formula  space group  system  experimental value  theory  remark  result
cubic SrTiO3  Pm-3m  +1% biaxial strain in the (001) plane  unstrained SrTiO3 (perovskite, Pm-3m): electronic permittivity 5.2  DFT-PBEsol  -  lowest zone-center optical phonon frequency (negative if imaginary) -136.9 cm^-1; mean high-frequency relative permittivity 6.383
Cd2AsI  P3m1, No. 156  -  -  PBE+D3(BJ)  -  bulk modulus K 28 GPa
MoCrSe6  Pm, No. 6  at 4.5 GPa  -  rVV10  -  near-Fermi-level density of states (DOS, window half-width ≈ 0.2 eV) 0.359 states/eV per atom
Sr2CaTi3O9  Cmmm, No. 65  -  -  MACE-MPA-0 (machine-learned potential)  -  formation energy from the elements -3.27 eV atom⁻¹
La2NiSiTe6  P4/mmm, No. 123  at 5 GPa  -  DFT-PBE  -  near-Fermi-level density of states (DOS, window half-width ≈ 0.2 eV) 0.514 states/eV per atom
Zn6SeTe5  P3m1, No. 156  +2% uniaxial strain along [1-100], other dimensions held  -  vdW-DF-cx  -  harmonic mean of the directional hole effective masses 0.239 mₑ; ΔE vs. the undeformed cell 2.912 meV atom⁻¹; uniaxial tensile stress (negative in compression) 1.648 GPa
HfZr2O6  Immm  -  -  RPBE  doubtful  harmonic mean of the directional hole effective masses 0.717 mₑ
lanthanum hexaboride  Pm-3m, No. 221  -1.5% uniaxial strain along [001]  -  DFT-r2SCAN  -  calculated band gap 0.00 eV
K3B2Nb3O12  P31m, No. 157  +2.4% biaxial strain in the (0001) plane, other dimensions held  -  PBE0@PBE  -  calculated smallest valence-to-conduction band gap at the same k-point 4.794 eV
hcp hafnium  P63/mmc, No. 194  -  -  LDA+SOC  doubtful  average Fermi velocity 3.270 10⁵ m/s
Ca5Cl2Br8  P4/n, No. 85  on the lattice of Sr5Cl2Br8  -  HSE06@PBE  -  calculated band gap 5.44 eV
WSSe  -  2D sheet, -1% biaxial strain in its plane  -  PET-OMat-S+D3(BJ) (machine-learned potential)  -  lowest zone-center optical phonon frequency (negative if imaginary) 199.2 cm^-1